In the lab, unstrained Cs3Sb (cubic, Fm-3m) shows a density of 4.4 g/cm³. At the PBEsol level, cubic Cs3Sb (Fm-3m) (-2.4% uniaxial strain along [110]) shows a density of 4.709 g/cm³, a nearest-neighbor distance averaged over all atoms of 3.892 Å, a shortest bond length from Sb to its first coordination sphere of 3.890 Å, a largest Sb–ligand distance in the first coordination shell of 3.926 Å and an average transverse strain of 0.857 %. At the PBEsol level, Ca2AuGe (Amm2) shows a density of 5.996 g/cm³, a nearest-neighbor distance averaged over all atoms of 2.910 Å, an a of 4.514 Å, a unit cell dimension b of 3.874 Å, a c lattice constant of 11.08 Å and an average nearest-neighbor distance at the 9-coordinate Au site of 3.016 Å. According to PBE, Mg6Cd2CN (P4/mmm) has a density of 3.811 g/cm³, a nearest-neighbor distance averaged over all atoms of 2.377 Å, an a of 4.410 Å, a c lattice constant of 8.885 Å and an average nearest-neighbor distance at the 2-coordinate Mg site of 2.211 Å. As measured, Al (Fm-3m) has a density of 2.7 g/cm³ (cubic, 293 K) and a = 4.05 Å. At the PBE level, Al shows a density of 2.713 g/cm³, a nearest-neighbor distance averaged over all atoms of 2.858 Å, an a of 4.042 Å and an average nearest-neighbor distance at the 12-coordinate Al site of 2.858 Å.